formula; system; theory; result
gaseous AlH2Br; name: bromodihydridoaluminium; ωB97X-D3(BJ); "Al partial atomic charge (Hirshfeld) 0.49 e; q_Hirshfeld per H atom -0.15 e; Br partial atomic charge (Hirshfeld) -0.19 e"
gaseous AlCl(NMe3); name: chloro(trimethylamine)aluminium; ωB97X-D3(BJ); "Al partial atomic charge (Hirshfeld) 0.07 e; Cl partial atomic charge (Hirshfeld) -0.31 e; Hirshfeld charge on the trimethylamine ligand 0.24 e"
gaseous AlBr; name: aluminium monobromide; ωB97X-D3(BJ); "Al partial atomic charge (Hirshfeld) 0.24 e; Br partial atomic charge (Hirshfeld) -0.24 e"
gaseous Al(SiH3)Cl2⁺; doublet, cation of: dichloro(silyl)aluminium; ωB97X-D3(BJ); "Al partial atomic charge (Hirshfeld) 0.65 e; net Hirshfeld charge of the SiH3 fragment 0.44 e; q_Hirshfeld per Cl atom -0.05 e; Hirshfeld spin population ρ_spin(Al) 0.27; net spin on the silyl (SiH₃) ligand in the Hirshfeld scheme 0.56; Hirshfeld spin on each Cl 0.09"